First-principles data

the gas-phase reaction [MnBr2]2 → 2 MnBr2; ωB97M-V//PBE0-D3(BJ) (remark: not checked against measurements; spin-contaminated; a ground state's spin is unsure); enthalpy of dissociation at 298 K: 148.4 kJ/mol; reaction Gibbs free energy at 298 K and 1 bar: 98 kJ/mol; reaction Gibbs free energy at 500 K and 1 bar: 63 kJ/mol; reaction Gibbs free energy at 700 K and 1 bar: 28 kJ/mol
gas-phase reaction [PbCl2]2 → 2 PbCl2; ωB97M(2)//PBE0-D3(BJ) (remark: not checked against measurements); enthalpy of dissociation at 298 K: 128.6 kJ/mol
the gas-phase reaction [In(NEtMe)3]2 → 2 In(NEtMe)3; ωB97M-V//PBE0-D3(BJ) (remark: not checked against measurements); enthalpy of dissociation at 298 K: 198.6 kJ/mol; reaction Gibbs free energy at 298 K and 1 bar: 123 kJ/mol; reaction Gibbs free energy at 500 K and 1 bar: 72 kJ/mol; reaction Gibbs free energy at 700 K and 1 bar: 22 kJ/mol
the gas-phase reaction [ZnHCl]2 → 2 ZnHCl; ωB97M-V//PBE0-D3(BJ) (remark: not checked against measurements); enthalpy of dissociation at 298 K: 74.4 kJ/mol; reaction Gibbs free energy at 298 K and 1 bar: 35 kJ/mol; reaction Gibbs free energy at 500 K and 1 bar: 8 kJ/mol; reaction Gibbs free energy at 700 K and 1 bar: -19 kJ/mol